DFT results

With HSE06, we obtain for VSnSrF₆ (space group P3̄1c, No. 163) an electronic permittivity of 2.63, a refractive index of 1.62, a birefringence of 0.023, a reflectance below the gap of 0.056 and an electronic polarisability of 12.1 Å³ per formula unit.

With r²SCAN, we obtain for Nb₈BaO₁₄ (space group Pbam, No. 55) (at 600 K) a median free path (heat carriers) of 29 nm, a median speed (heat carriers) of 3.6 km/s and a median lifetime (heat carriers) of 7.7 ps.

Calculations on WIn₆O₁₂ (space group R3̄, No. 148) with r²SCAN yield a band gap's slope at 300 K of -1.04 meV/K, a band gap's zero point shift of -552 meV, a band gap's shift at 300 K of -737 meV, a band gap's change from 0 to 300 K of -185 meV and a mean electronic permittivity of 4.80.

Calculations on La₄N₂Te₂S (space group C2/m, No. 12) (at 300 K) with r2SCAN+rVV10 yield a lattice thermal conductivity within one 100 nm grain (a) of 2.0 W/(m K), a lattice thermal conductivity within one 100 nm grain (b) of 4.3 W/(m K) and a lattice thermal conductivity within one 100 nm grain (c) of 1.6 W/(m K).

Calculations on Ga₂BaGe₂O₈ (space group P2₁/c, No. 14) (at 300 K) with r²SCAN yield a lattice thermal conductivity of 2.4 W/(m K), an isotopically pure lattice thermal conductivity of 2.4 W/(m K), a lattice thermal conductivity in 100 nm grains of 1.7 W/(m K), a lattice thermal diffusivity of 1.2 mm²/s, an isochoric heat capacity of 1.94 MJ/(m³ K) and a heat capacity weighted anharmonic linewidth percent of frequency of 2.0.

Calculations on CuMn(PO4)2 (space group P21/m) with r2SCAN+U yield a mean on site force constant (Cu) of 355 N/m, a mean on site force constant (Mn) of 292 N/m, a mean on site force constant (P) of 891 N/m and a mean on site force constant (O) of 339 N/m.

With r²SCAN, we obtain for Ga4Al2O9 (space group P-3c1) an electron Frohlich coupling of 1.38, an electron polaron binding of 121 meV, an electron polaron mass of 0.40 m_e and a mean longitudinal polar phonon of 86 meV.

With HSE06+SOC, we obtain for holes in Ba2SrWO6 (space group C2/m) a Seebeck coefficient at 600 K (doping 1e+18 per cm³) of 791 μV/K, a Seebeck coefficient at 600 K (doping 1e+19 per cm³) of 593 μV/K, a Seebeck coefficient at 600 K (doping 1e+20 per cm³) of 396 μV/K and a Seebeck coefficient at 600 K (doping 1e+21 per cm³) of 207 μV/K.